* MnS2O6F2 (P-3), neutral Mn-on-S antisite defect (MnS), 33-atom cell: optB88-vdW (remark: doubtful: the run may have ended in a false, metastable or unconverged electronic or spin state) net spin moment of the cell 12.01 μB, largest spin moment on one atom 4.119 μB
* FrNa2AsS4 (100) surface (I-42m), 14.4 Å film: HSE06 ionization potential 6.23 eV
* NiAl5, film with its surfaces parallel to the (110) planes, about 8 Å thick, with Ti for the outermost Al: PBEsol mean distance to the nearest neighbour 2.539 Å, height between the outermost atoms 6.021 Å, distance from a replaced site to the nearest atom of the rest of the film 2.499 Å
* zircon-type YbVO4 (100) surface, 7.0 Å film: LDA (remark: doubtful) work function 7.36 eV
* Zr4FeAg (P4/mcc): PBEsol lowest optical phonon at the zone centre (negative if imaginary) 71.48 cm⁻¹
* Ti2CrN3 (C2/m), Bi at the Ti position (BiTi) (site 2 of 3), 25% Bi: HSE06 net spin moment of the cell 5.349 μB, largest spin moment on one atom 2.600 μB
* Sr2BaCd3Pb2Te8 (C2/m): PBEsol formation energy -0.77 eV per atom
* ordered CdSe0.625Te0.375 (P3m1): N12 calculated gap between filled and empty levels 0.085 eV
* Ca3Zn2Ga (110) surface (P4/mmm), 5.1 Å film: PET-OMat-S (machine-learned potential) surface energy 0.55 J/m²
* TaAs (I41md), Cd substituting for Ta, 10% Cd: PBEsol calculated gap between filled and empty levels 0.000 eV
* Ta4Cr3C7 (R3), F at the C position (FC) (site 3 of 3), 14.3% F: r2SCAN+rVV10 density of states within about 0.4 eV of the Fermi level 0.314 states/eV per atom, spin polarisation near the Fermi level 5.97 %, net spin moment of the cell 6.222 μB, largest spin moment on one atom 2.083 μB
* C14 TiZn2 (P63/mmc), (10-10) surface, 4.3 Å film: HSE06 calculated band gap 0.00 eV
* Ta13Mo3 (Amm2), neutral He interstitial (He_i), 32-atom cell, Ta-rich: PET-OMAD-S (machine-learned potential) formation energy 3.71 eV
* LaAlGe2 (001) surface (Cmcm), 9.4 Å film: PBEsol (remark: doubtful) density of states within about 0.2 eV of the Fermi level 0.334 states/eV per atom
* NiAuSnSb, film with its surfaces parallel to the (11-20) planes, about 10 Å thick (on the ordered crystal's own axes): r2SCAN density of states within about 0.2 eV of the Fermi level 0.499 states/eV per atom
* Pt5In (Cmmm), (010) surface, 6.0 Å film: r2SCAN (remark: doubtful) density of states within about 0.2 eV of the Fermi level 0.811 states/eV per atom